Eu2Co12P7 (space group P-6) was studied in DFT-r2SCAN, where its D(E_F) equals 0.41 per eV per atom.
Within DFT-r2SCAN, TiTaMn2 (space group Fm-3m) is found to have a D(E_F) of 0.51 per eV per atom.
Within r2SCAN+rVV10, AuAs3Te4 (space group I4/mmm) is found to have a D(E_F) of 0.43 per eV per atom.
ZrTa5Nb4 (space group P4/mmm) was studied in DFT-r2SCAN, where its D(E_F) equals 1.29 per eV per atom.
SrLaPd (space group Cmcm) was studied in r2SCAN+rVV10, where its D(E_F) equals 0.91 per eV per atom.
Y2CTe (space group R-3m) was studied in DFT-r2SCAN, where its D(E_F) equals 0.080 per eV per atom.
Within DFT-r2SCAN, La6IrZn5 (space group Cmmm) is found to have a D(E_F) of 0.75 per eV per atom.
Within DFT-r2SCAN, Y2Fe5Co12 (space group R-3m) is found to have a D(E_F) of 0.80 per eV per atom.
Within DFT-r2SCAN, AuAsO3 (space group C2/m) is found to have a D(E_F) of 0.030 per eV per atom.
La2ScPt3Al4 (space group P-4m2) was studied in DFT-r2SCAN, where its D(E_F) equals 0.66 per eV per atom.
Within DFT-r2SCAN, PtAs (space group P-3m1) is found to have a D(E_F) of 0.36 per eV per atom.
Ca2Ni3P4 (space group P-4m2) was studied in DFT-r2SCAN, where its D(E_F) equals 0.45 per eV per atom.
Within DFT-r2SCAN, La2Rh4GeSi3 (space group P-4m2) is found to have a D(E_F) of 0.55 per eV per atom.
Within DFT-r2SCAN, TiPt8 (space group I4/mmm) is found to have a D(E_F) of 0.97 per eV per atom.
AgAu3Ga (space group P2_1/m) was studied in DFT-r2SCAN, where its D(E_F) equals 0.31 per eV per atom.
TmOsB4 (space group Pbam) was studied in DFT-r2SCAN, where its D(E_F) equals 0.13 per eV per atom.